Simulation summary

formula; space group; system; method; remark; Tr(Δρ0)/(3c) (c → 0) [μΩ cm per at.%]
Al3Ni2; P-3m1; Co_Al, Al (1a) site; PBEsol + defect scattering theory; "not checked against measurements; the functionals differ widely"; 20.2